DFT results

Compound & Method & Shortest interatomic distance across the interface [angstrom] & Interface dipole barrier [eV] \\
\hline
Fd-3m Bi2Ir2O7(110) on Pm-3m BaZrO3(110) & r2SCAN+rVV10 & 2.02 & 0.0759 \\